First-principles data

According to r²SCAN+rVV10, AlClS4Sb2 [C2/m, monoclinic] has a total (electronic + ionic) dielectric constant of 34.4.
At the DFT (PBEsol) level, ErO6Sc3 [Pcca, orthorhombic] shows a total (electronic + ionic) dielectric constant of 16.3.
According to DFT (r2SCAN), HMgSbSr [P3m1, trigonal] has a total (electronic + ionic) dielectric constant of 16.8.
At the r²SCAN+rVV10 level, SiO2 [I4/m] shows a total (electronic + ionic) dielectric constant of 3.8. In the lab, SiO2 (amorphous, fused silica) shows a static permittivity of 3.75 (293 K).
According to DFT (r2SCAN), Li2O4W [I-4, tetragonal] has a total (electronic + ionic) dielectric constant of 4.9. In the lab, Li2O4W (R-3) shows a static permittivity of 5.5 (ceramic, microwave frequency, sintered at 640 C).
At the DFT (r2SCAN) level, LuO2Rb [I-42d, tetragonal] shows a total (electronic + ionic) dielectric constant of 7.5.
At the DFT (r2SCAN) level, NdNbO4 [P21/c] shows a total (electronic + ionic) dielectric constant of 28.6. Measurements on NdNbO4 (C2/c) find a static permittivity of 19.6 (ceramic, at microwave frequency).
According to DFT (r2SCAN), ramsdellite-type O2Ti has a total (electronic + ionic) dielectric constant of 53.9. Experiment gives O2Ti (rutile, P42/mnm) a static permittivity of 100 (static).